Simulation summary

r2SCAN+rVV10 gives RuO4 adsorbed on a full inhibitor layer of octylphosphonic acid (bound by OctPO3H2 + OH* → PC8H18O3* + H2O; 4.1 per nm²), less one molecule per cell, on amorphous SiO2 with 4.1 OH per nm² (1.45 nm² cell) (remark: one patch of a glass that a learned potential made; the reference layer relaxed to a lower form; the slab has a lower form) a closest Ru···H contact, Ru of the molecule to H of an inhibitor of 2.99 angstrom, a height of the precursor Ru atom above the topmost heavy atom of the undisturbed layer of -1.8 angstrom and a Bader charge of the adsorbate of -0.06 e.